Crystal & Symmetry & Theory & Result \\
\hline
Pt$_5$Sn & R32 & r²SCAN & V$_{zz}$ at the Sn nucleus 8.20 ×10²¹ V/m²; electric field gradient asymmetry η at the tin nucleus 0.00 \\
Y3WO7 & Cmcm & r2SCAN+U & ΔH$_f$ -3.46 eV/atom \\